1. GaAlSb2 (P-4m2), Mo on Al's site, an ordered alloy: r2SCAN+rVV10 (remark: this charge state isn't settled) nearest-neighbor Mo-Sb distance (charge state 0) 2.69 angstrom, Mo off-site displacement, q = 0 0.12 angstrom